Computed values

DFT-r2SCAN predicts that Au at the Pd position (Au<sub>Pd</sub>) in La<sub>2</sub>Pd<sub>2</sub>Pb (P4/mbm) (substitution level 1/12) has a unit-cell parameter a of 8.066 Å, a cell length c of 3.915 Å, an average distance from the dopant site to its 9 nearest neighbors of 3.136 Å and a change in average atomic volume of 0.639 %.